First-principles data

Within hybrid DFT (HSE06), Os_{i} in Si (charge state 0, S = 1, approximately Td symmetry) is found to have a net spin on all the Os atoms of 0.88 electrons and a net spin on all the Si atoms of 1.12 electrons.